DFT results

full-Heusler HfNi₂Sn; r2SCAN+rVV10; formation energy -0.51 eV per atom
MnFeIr2Co2Ga2 (P-4m2); DFT (PBEsol); density of states within about 0.4 eV of the Fermi level 0.486 states/eV per atom; spin polarisation near the Fermi level 28.04 %; largest spin moment on one atom 3.132 μB
BaPtTeO₆ (P312, trigonal), (112̄0) surface plane, film thickness 7.9 Å; optPBE-vdW (remark: doubtful: the cells may differ in a second way, such as a distortion that only some of them made, so their differences needn't come from the stated change); electron affinity 5.11 eV
Pd₂NiTe₄ (C2/m, monoclinic); HSE06 hybrid DFT (remark: doubtful: it includes the strain energy of another functional's geometry); formation energy -0.36 eV per atom
Ta₄Cr₃ (Cmmm, orthorhombic), niobium incorporated on the tantalum sublattice (Nb_Ta) (15-fold site), 1 of 16 replaced; PET-OMAD-S (machine-learned potential); substitution energy 0.17 eV
B2 VRu, molybdenum incorporated on the vanadium sublattice (Mo_V), 1 of 16 replaced; DFT (PBEsol); density of states within about 0.4 eV of the Fermi level 1.329 states/eV per atom
GaB5P6 (P3m1), O substituting for P (site 2 of 6), 16.7% O; r2SCAN meta-GGA; lattice constant a 3.255 Å; lattice constant c 15.99 Å; mean distance from the doped site to its 3 nearest neighbours 1.918 Å; change in volume per atom -5.283 %
Mg₃VRh₄ (P4/mmm, tetragonal), (110) surface plane, film thickness 10.8 Å; DFT-LDA; work function 4.33 eV
Sr2In7Ge (P-4m2); DFT (PBEsol); density of states within about 0.4 eV of the Fermi level 0.340 states/eV per atom
La2Ni2In (P4/mbm), (100) surface, 7.5 Å film; r2SCAN meta-GGA; mean distance to the nearest neighbour 2.591 Å; distance between the film's outermost nuclei 6.581 Å; shortest distance between two atoms 2.443 Å
Sr2Ca2In2N (I41/amd); DFT (PBEsol); elastic constant C33 68.68 GPa; elastic constant C44 36.01 GPa; Poisson's ratio (Hill average) 0.200; longitudinal speed of sound in a polycrystal 4.345 km/s; transverse speed of sound in a polycrystal 2.662 km/s; elastic Debye temperature 292.8 K
KLi₂As (Pmmn, orthorhombic), (100) surface plane, film thickness 8.9 Å; DFT-LDA; ionization energy 3.76 eV